Computed values

Sr2N(11-20) surface (R-3m, #166), 5.7 Å film by GGA-PBEsol → nearest-neighbor distance averaged over all atoms 2.375 Å, slab thickness between the outermost nuclei 3.801 Å, minimum interatomic distance 2.318 Å
Pd2GeSi(100) surface (Pmn21, #31), 5.2 Å film by GGA-PBEsol → nearest-neighbor distance averaged over all atoms 2.411 Å, slab thickness between the outermost nuclei 3.331 Å, minimum interatomic distance 2.368 Å
AlSb(110) surface, 8.7 Å film by GGA-PBEsol → nearest-neighbor distance averaged over all atoms 2.659 Å, slab thickness between the outermost nuclei 7.135 Å, minimum interatomic distance 2.649 Å
HgLiTe(100) surface (Pnma, #62), 7.8 Å film by GGA-PBEsol (remark: doubtful: the cells may differ in a second way, such as a distortion that only some of them made, so their differences needn't come from the stated change) → nearest-neighbor distance averaged over all atoms 2.882 Å, slab thickness between the outermost nuclei 6.482 Å, minimum interatomic distance 2.814 Å
Li2SnN2(10-11) surface (P-3m1, #164), 5.1 Å film by GGA-PBE → nearest-neighbor distance averaged over all atoms 2.124 Å, slab thickness between the outermost nuclei 4.353 Å, minimum interatomic distance 2.097 Å
In2AlNP2(11-20) surface (P3m1, #156), 3.8 Å film by GGA-PBEsol → nearest-neighbor distance averaged over all atoms 2.184 Å, slab thickness between the outermost nuclei 2.879 Å, minimum interatomic distance 2.055 Å
Sr2TiSnO6(100) surface (I4/m, #87), 8.3 Å film by LDA → nearest-neighbor distance averaged over all atoms 2.024 Å, slab thickness between the outermost nuclei 7.705 Å, minimum interatomic distance 1.751 Å
GeSb2Se2Te2 (R3m, #160), isolated sheet, 2 layers by rev-vdW-DF2 → nearest-neighbor distance averaged over all atoms 2.872 Å, geometric thickness (center to center of the outermost atoms) 24.16 Å, average interlayer distance d 13.44 Å